DFT results

crystal; space group; system; theory; remark; result
bare W(110) versus amorphous Si₃N₄ with 4.3 NH₂ and 4.3 NH per nm²; -; initial uptake of tetrakis(tert-butoxo)hafnium with no inhibitor, precursor pressure at the surface 10 Pa; transition-state theory on optB88-vdW//r2SCAN+rVV10 (no better than guessing on published processes); "r2SCAN+rVV10 missed its lab check on sticking probabilities; first steps on ideal surfaces, not a film's selectivity; one patch of a glass that a learned potential made; the slab has a lower form; this approach missed its lab check on selectivity; uptake on W(110) may be too high"; "log10 of the ratio of the uptake rate on W(110) to that on Si₃N₄ at 150 °C 0.0; log10 of the ratio of the uptake rate on W(110) to that on Si₃N₄ at 250 °C 0.3; log10 of the ratio of the uptake rate on W(110) to that on Si₃N₄ at 350 °C 1.7"
gaseous CdI; -; name: cadmium monoiodide; B2GP-PLYP-D3(BJ)//ωB97X-D3(BJ); not checked against measurements; "vertical ionization energy 8.10 eV; adiabatic ionization energy 8.10 eV; adiabatic electron affinity 2.43 eV"
SiF adsorbed on δ-Ni₂Si(100) (b < a < c setting) with Ni termination; -; -; optB88-vdW//rev-vdW-DF2; the same calculation in rev-vdW-DF2 missed its lab check; formation energy (gas-phase references: HF, SiH₄, H₂) -1.92 eV
gas-phase dissociative electron attachment e⁻ + AlMe2(NHMe) → AlMe2⁻ + NHMe; -; -; B2GP-PLYP-D3(BJ)//ωB97X-D3(BJ); not checked against measurements; thermochemical threshold at 0 K 3.53 eV
FeB-type YNi; Pnma; r2SCAN structure, axes b < c < a; PBEsol + Boltzmann transport with a constant mean free path; "the same calculation in r2SCAN missed its lab check; a component's sign depends on the scattering that is assumed; so anisotropic that a polycrystal's value can lie far from the mean"; "295 K ordinary Hall coeff. (low field, B along a, − for electrons, + for holes) -0.682 ×10⁻¹⁰ m³/C; low-field Hall coefficient R_0 for H ∥ b at T = 295 K -0.798 ×10⁻¹⁰ m³/C; low-field ordinary R_H (295 K, H ∥ c) 1.54 ×10⁻¹⁰ m³/C; ordinary Hall effect (OHE) coefficient averaged over orientations at 295 K (weak field, negative for electrons) 0.022 ×10⁻¹⁰ m³/C"
wurtzite-phase Al₀.₆₇Sc₀.₃₃N(0001) layer between two aluminum (111) contacts held at the same potential; -; 8 cation planes thick, ordered alloy with zigzag chains of the rarer cation, fcc Al strained to fit the film, abrupt single-domain model, with 1/3 N removed and 1/3 O added for each outermost cation at its top interface, polarized away from the top interface, planes counted from the interface that the polarization points away from; r2SCAN+rVV10; not checked against measurements; "avg. cation Bader charge, cation plane no. 7 2.23 e; avg. cation Bader charge, cation plane no. 8 2.05 e"
amorphous InGaZnO_x (In/Ga/Zn molar ratio 1/3/6); -; "O atom (bonded to 1 In, 1 Ga and 2 Zn; 2.52 Å from the defect) at an O vacancy holding two H (charge +2; as one H on metal and a hydroxyl; the missing O was bonded to 1 Ga and 3 Zn; nearest metals Ga at 1.7 Å, Zn at 2.0 Å, Zn at 2.1 Å, Zn at 2.4 Å and Ga at 3.3 Å)"; DFT (r2SCAN); "such values missed their lab check; a learned potential made the glass; includes a lasting rearrangement of the glass"; "¹⁷O quadrupolar coupling constant C_Q 3.85 MHz; electric-field-gradient (EFG) asymmetry η 0.30"
Pca2_1 HfO₂ (101) slab in vacuum (8 cation layers); -; polar axis along c, 3 HF adsorbed on each surface per 36 Å² cell; one-shot HSE06 on r2SCAN+rVV10 orbitals and geometries; "this method missed its lab check; it may have no barrier to the lower form; sensitive to the arrangement of H; only metastable; the k-mesh can miss a band edge"; "ionisation energy I from bulk E_v at the surface with positive bound charge 7.30 eV; ionisation energy from the bulk band edge (polarisation's negative face) 9.36 eV"
a-InGaZnO₄ (cooling rate 3 K/ps); -; In atom (bonded to 5 O at 2.04 to 2.21 Å), sample 1, generated by quenching, no defect introduced; LAK on r2SCAN geometries; "such values missed their lab check, which had only other elements; a learned potential made the glass"; nuclear quadrupole interaction constant C_Q(¹¹⁵In) -193 MHz
Si₂Ti; Cmcm, No. 63; randomly distributed Si vacancies, concentration 18% on the silicon sublattice, 12.1 per 100 sites overall; r2SCAN on PBEsol geometries; -; DOS at E_F 0.51 states/(eV atom)
OH on clean β-Si₃N₄(0001); -; coverage 0.67 × 10¹⁴ cm⁻², molecular state; rev-vdW-DF2//r2SCAN+rVV10; "not checked against measurements; the surface is metastable, as it has a lower form"; adsorption energy, defined as E(adsorbate/surface) − E(surface) − E(free adsorbate) -4.44 eV
bare RuAl(110); -; "C atom (bonded to 3 H and B, and to Ru of the surface; one of 2 alike) of intact adsorbed BMe3, coverage 1.00 per nm²"; PBEsol ΔSCF on r2SCAN+rVV10 geometries; its lab check passed, but had no case like this; C 1s core-level binding energy relative to E_F (calibrated against one experimental peak) 283.73 eV
regular Ga–O bond near the interface between amorphous InGaZnO₄ and amorphous HfO₂ on top of it; -; 1.4 Å into the amorphous InGaZnO4 from interface 2, total charge 0, reaction: among the atoms of Ga-O + H2, a step that breaks Ga-O and H-H and forms Ga-O, In-H, Zn-O and O-H; RPBE; "one path at one site in one model; not checked against measurements"; "energy of the reaction-path starting point relative to the neutral site and H₂ at infinite separation 2.05 eV; energy of the reaction-path end point relative to the neutral site and H₂ at infinite separation 1.93 eV"
amorphous Al2O3 with 7.2 OH per nm²; -; reaction O-H* + GaCl3 → O-GaCl2* + HCl, 1.11 nm² cell, gas at 10 Pa; transition-state theory on r2SCAN+rVV10; "this method missed its lab check on sticking probabilities; one patch of a glass that a learned potential made; other bonds change too; the saddle covers only part of the step; the slab has a lower form; with estimated vibrations"; "log10 of the back-reaction rate constant in s⁻¹ at 250 °C 10.3; lg of the reactive collision probability at the surface at 250 °C 0.0"
the aqueous oxidation of the Ge-H bond of Ge(GeH3)2(SiH3)-H (a cluster model of SiGe) by HO2⁻; -; 3 further explicit waters, etchant at 1 mol/L, one-step oxidation; PBE0-D3(BJ)/SMD//B3LYP-D4; this method missed its lab check; "relative Gibbs energy of the pre-reactive complex (25 °C, separated reactants as zero) 13.8 kJ mol⁻¹; relative free energy of the TS (Ge-H and O-O cleavage with Ge-O and H-O formation, separated reactants = 0, 25 °C) 101.7 kJ mol⁻¹; ΔG of the product complex vs. separated reactants (25 °C) -330.8 kJ mol⁻¹"
short-circuited capacitor of (100)-oriented tetragonal HfO₂ (space group P42/nmc) with (110)-oriented molybdenum electrodes; -; 8 cation planes thick, clamped to the polar phase's lattice, pseudocubic indices, fourfold axis in the plane along the polar phase's long axis, bcc Mo strained to fit the film, abrupt single-domain model; RPBE on r2SCAN+rVV10 geometries; not checked against measurements; magnitude of the out-of-plane electric field in the film 0.1 MV/cm